Simulation summary

When MnCoS (P-43m, #215) is calculated with DFT-PBEsol (remark: doubtful), the energy relative to the F-43m order is 169.2 meV/atom.
When LiCuS (P4/nmm) is calculated with DFT-PBEsol, the energy relative to the F-43m order is 32.46 meV/atom.
We ran PBE+D3(BJ) on NaAgO (P42/mmc, #131) (remark: doubtful: it includes the strain energy of another functional's geometry) and found that its energy relative to the F-43m order is -13.47 meV/atom.
We ran DFT-PBE on BaCaLuAsO6 (P42/mmc) and found that its energy relative to the F-43m order is -6.223 meV/atom.
When BaSrZrTiO6 (P42/mmc) is calculated with DFT (r2SCAN), the energy relative to the F-43m order is -2.294 meV/atom.
We ran DFT-PBEsol on BaSrHfZrO6 (P4/nmm) and found that its energy relative to the F-43m order is 0.448 meV/atom.
We ran revPBE on ZrNF (P42/mmc, #131) and found that its energy relative to the F-43m order is 276.3 meV/atom.
When ScAuGe (P4222) is calculated with PET-OMat-S (machine-learned potential), the energy relative to the F-43m order is 368.6 meV/atom.
We ran DFT-PBEsol on LuPtBi (P-43m, #215) and found that its energy relative to the F-43m order is 251.0 meV/atom.
We ran PET-OMat-S (machine-learned potential) on CuGaSi (P42/mmc, #131) and found that its energy relative to the F-43m order is 2.379 meV/atom.
We ran DFT-PBEsol on BaSrNiAsO6 (P4/nmm, #129) and found that its energy relative to the F-43m order is -11.04 meV/atom.
When PdNiAuZn (P4/nmm) is calculated with PET-OMat-S (machine-learned potential), the energy relative to the F-43m order is 3.679 meV/atom.
We ran LAK on CsRbSCl6 (P4/nmm, #129) (remark: doubtful: it includes the strain energy of another functional's geometry) and found that its energy relative to the F-43m order is -4.219 meV/atom.
We ran hybrid DFT (HSE06) on LiZnN (P-43m, #215) (remark: doubtful: it includes the strain energy of another functional's geometry) and found that its energy relative to the F-43m order is 75.42 meV/atom.
When KEuHfNbO6 (P4/nmm) is calculated with DFT (r2SCAN) (remark: doubtful: it includes the strain energy of another functional's geometry), the energy relative to the F-43m order is 15.08 meV/atom.
When PtPdSi (P-43m, #215) is calculated with DFT-PBEsol (remark: doubtful: it includes the strain energy of another functional's geometry), the energy relative to the F-43m order is 11.20 meV/atom.
We ran DFT-PBE on LiAuSb (P4/nmm) (remark: doubtful: it includes the strain energy of another functional's geometry) and found that its energy relative to the F-43m order is 96.33 meV/atom.
We ran rev-vdW-DF2 on CsRbNaScF6 (P42/mmc) and found that its energy relative to the F-43m order is -1.375 meV/atom.
We ran DFT-PBE on BaPbZrNbO6 (P42/mmc, #131) (remark: doubtful: it includes the strain energy of another functional's geometry) and found that its energy relative to the F-43m order is 2.508 meV/atom.
When BaSrHfSnO6 (P4/nmm, #129) is calculated with DFT-PBE (remark: doubtful: it includes the strain energy of another functional's geometry), the energy relative to the F-43m order is 15.59 meV/atom.
We ran SCAN on LaPbAlTiO6 (P4/nmm, #129) (remark: doubtful: it includes the strain energy of another functional's geometry) and found that its energy relative to the F-43m order is 9.287 meV/atom.
When CsKWF6 (P4/nmm, #129) is calculated with WC, the energy relative to the F-43m order is -7.009 meV/atom.
We ran DFT (r2SCAN) on NaBaHfBiO6 (P4/nmm, #129) and found that its energy relative to the F-43m order is -2.371 meV/atom.
When ordered In0.5Al0.5Sb (R3m, #160) is calculated with DFT-PBEsol, the energy relative to the F-43m order is 0.009 meV/atom.